First-principles data

H interstitial in low-density amorphous InGaZnO₄ (5.24 g/cm³), charge state +1, H forms a hydroxyl on an O with two In neighbours (2.11, 2.14 Å), nearest other O 1.83 Å from H / r2SCAN (remark: a learned potential made the glass; this method's wavenumbers just missed their lab check) / harmonic ν(O-H): 3426 cm^-1 / O-H bond length: 0.980 Å / Bader net charge on hydrogen: 0.62 e